Computed values

With HSE06, we obtain for wurtzite Zn$_{0.67}$Mg$_{0.33}$O doped with Ga (8.33% of cation sites), charge-compensated by cation vacancies (4.17% of cation sites) (stress-free, one quasi-random Zn26Mg16Ga4O48 cell, single domain) (remark: the same calculation in r2SCAN+rVV10 missed its lab check) a piezoelectric constant d33 of 18.6 pm/V, a piezoelectric constant d31 of -7.5 pm/V, a piezoelectric constant d15 of -8.8 pm/V and a piezoelectric constant d33,f of a clamped film (along c) of 9.86 pm/V. With HSE06 on r2SCAN geometries, we obtain for a Ga atom (bonded to 4 O; 3.32 Å from the defect) at interstitial H (charge +1; as a hydroxyl; nearest metals Ga at 2.4 Å, In at 2.8 Å, Ga at 2.8 Å, Ga at 3.0 Å and In at 3.1 Å) in amorphous InGaZnO_x (In/Ga/Zn molar ratio 1/4/1) (remark: such values missed their lab check; a learned potential made the glass) a quadrupole coupling C_Q of ⁷¹Ga of 21.1 MHz. Calculations on OH⁻-mediated Si–N bond breaking in the Si(OH)$_{3}$-NHSiF$_{3}$ cluster model of silicon nitride in water (3 further explicit waters, etchant at 1 mol/L, associative path) with ωB97M-V/SMD//B3LYP-D4 (remark: this method missed its lab check; no saddle was found, so a constrained structure stands in for it) yield an electronic energy of the second transition state relative to the separated reactants (Si-N breaks) of -45.7 kJ/mol. Calculations on an H on metal at an O vacancy holding two H (charge 0) in amorphous InGaO_x (In/Ga = 1/1) with LAK on r2SCAN geometries (remark: such values missed their lab check, which had only other elements; a learned potential made the glass; some sites include a lasting rearrangement of the glass) yield a size of the quadrupole coupling C_Q of ²H (mean over 16 sites) of 0.065 MHz, a size of the quadrupole coupling C_Q of ²H (lowest of 16 sites) of 0.029 MHz, a size of the quadrupole coupling C_Q of ²H (highest of 16 sites) of 0.101 MHz, a scatter (1σ) of the size of the quadrupole coupling C_Q of ²H (over 16 sites) of 0.020 MHz, a size of the quadrupole coupling C_Q of ²H (mean over the 4 sites where it's bonded to 2 In) of 0.045 MHz and a size of the quadrupole coupling C_Q of ²H (mean over the 5 sites where it's bonded to 1 In and 1 Ga) of 0.071 MHz. Calculations on Ti$_{\mathrm{La}}$ in hexagonal La$_{2}$O$_{3}$ (net spin 1 μB at charge 0 and 0 μB at charge -1, in a metastable form at charge -1) with HISS (remark: a lower electronic state was found; such values missed their lab check) yield a relaxation energy (charge 0, from the geometry of charge -1) of 1.17 eV, a Huang Rhys factor (charge 0, from the geometry of charge -1) of 34, an effective phonon energy (charge 0, along the 0/-1 configuration coordinate) of 30 meV and an effective phonon energy (charge -1, along the 0/-1 configuration coordinate) of 28 meV. With RPBE on r2SCAN geometries, we obtain for the recoil ejection of Mo from the surface of pristine Mo(100) after an uptake of 1.3 S atoms nm⁻² (kick along the outward normal to the Mo atom, which has 9 Mo-Mo and 1 Mo-S bonds to the surface and lies 1.42 Å below the highest atom, 0.79 nm² cell at 0 K) (remark: the same calculation in r2SCAN missed its lab check on differences between elements' cohesive energies) a frozen-atom removal energy (to take neutral Mo far away with every atom frozen) of 6.42 eV. Calculations on a single Pd adatom on TiN(111), with a full layer of O in the places of the next N with transition-state theory on rev-vdW-DF2 with r2SCAN+rVV10's prefactor (remark: the same calculation in r2SCAN+rVV10 missed its lab check on barriers; an idealized termination) yield a rate per path of hopping in the easiest direction (25 °C) of 4.3e+09 s⁻¹, a rate per path of hopping in the easiest direction (100 °C) of 1.2e+10 s⁻¹ and a rate per path of hopping in the easiest direction (250 °C) of 4.2e+10 s⁻¹. With HSE06 on r2SCAN+rVV10 geometries, we obtain for HfO$_{2}$:Gd (Pca2₁, 6.25% cation-site substitution, 1.56% of O sites vacant for charge balance) ((001) film at 0% biaxial strain, one quasi-random Hf30Gd2O63 cell, lowest unconstrained path found for polarization reversal in 32 formula units) (remark: 4f levels left out) a theoretical band gap (at the transition state) of 5.2 eV. With harmonic transition-state theory on rev-vdW-DF2, we obtain for the reaction Ru(hfac)2(CO)2* → Ru(hfac)2(CO)* + CO* on Ru(0001) precovered with 0.6 hfac per nm² (1.59 nm² cell, hfac: hexafluoroacetylacetonate) (remark: this method missed its lab check on clean surfaces' barriers; an adsorbed state may be short-lived; may be too fast, as any rise to the separated fragments isn't counted) a log10 of the forward rate constant in s⁻¹ (200 °C) of 10.8, a log10 of the forward rate constant in s⁻¹ (300 °C) of 11.3 and a log10 of the forward rate constant in s⁻¹ (400 °C) of 11.7. With optB88-vdW//rev-vdW-DF2, we obtain for CH$_{2}$CH$_{2}$I on acac-precovered Ir(111) (3.1 acac/nm²) (1.61 nm² cell, acac: acetylacetonate) (remark: the same calculation in rev-vdW-DF2 missed its lab check on clean surfaces; the layer rearranges into a higher form than its reference, and a lower one may exist; an adsorbed state may be short-lived; the layer has a lower arrangement that the search missed; the search may have missed a lower arrangement of the layer; the clean surface's cell may differ in width) a change in adsorption energy from the clean surface (positive if weaker) of 0.72 eV. With r2SCAN on HSE06 geometries, we obtain for a vanadium-for-Ti substitution in anatase TiO$_{2}$ (charge -1, spin 1, about C2v symmetry, nucleus: Ti with 6 O at 1.88 to 1.99 Å, 3.75 Å from the atom with the most spin, mean of 2 alike) (remark: hardly checked against measurements for such a metal; in a test radical the isotropic part was over 25% off the all-electron value) an isotropic ⁴⁷Ti hyperfine coupling a of 0.81 MHz and an axial ⁴⁷Ti hyperfine coupling b (A∥ = a + 2b) of 0.28 MHz. Calculations on ZrO$_{2}$:Sr (Pca2₁, 6.25% cation-site substitution, 3.12% of O sites vacant for charge balance) ((111) film at 0% biaxial strain, one quasi-random Zr30Sr2O62 cell, uniform polarization reversal through the tetragonal structure) with r2SCAN+rVV10 (remark: not checked against measurements; the tetragonal structure is distorted; the reversed state isn't stable) yield a barrier to reach the tetragonal phase of 25.9 meV per formula unit. Calculations on an In atom (bonded to 6 O at 2.05 to 2.30 Å) in amorphous InGaO_x (In/Ga = 1/2) (defect-free, quenched sample 6) with r²SCAN (remark: such values missed their lab check, which had only other elements; a learned potential made the glass) yield a quadrupole coupling C_Q of ¹¹⁵In of -201 MHz and a field-gradient asymmetry η of 0.24. With RPA@PBEsol//r2SCAN+rVV10, we obtain for the reaction 1/2 I2(g) → I(surface) on initially clean Si(100)-p(2×2) with buckled dimers after adsorption of 10.2 I atoms per nm² (1.18 nm² cell) (remark: r2SCAN+rVV10 missed its lab check on metals; a rebuilt layer, which a real surface needn't reach) a mean reaction energy (from zero up to this coverage) of -1.20 eV. Calculations on Sc substituting for Al at the coincidence interface of Al3Sc(111) with N-terminated wurtzite AlN(000-1) (one antisite atom per 1.16 nm², matched at 4:13 surface cells, rotated by 13.9°, AlN strained by 3.2% and 3.2%) with PBEsol (remark: the same calculation in r2SCAN missed its lab check; an idealized interface, with no sites tried inside the AlN; the conductor would break within itself first; the fracture surfaces are metastable; includes a transfer of charge that parted faces wouldn't have) yield a Rice-Wang change in the work of separation per antisite atom (negative if embrittling) (antisite atom on the AlN fracture surface) of -4.57 eV. With HSE06 on r2SCAN geometries, we obtain for an O atom (bonded to 2 Ga and 1 Zn; 3.30 Å from the defect) at interstitial H (charge +1; as a hydroxyl; nearest metals Zn at 2.6 Å, Ga at 2.8 Å, In at 2.8 Å, In at 2.8 Å and Ga at 2.9 Å) in amorphous InGaZnO_x (In/Ga/Zn molar ratio 2/1/3) (remark: such values missed their lab check; a learned potential made the glass; includes a lasting rearrangement of the glass) a quadrupole coupling C_Q of ¹⁷O of 4.23 MHz.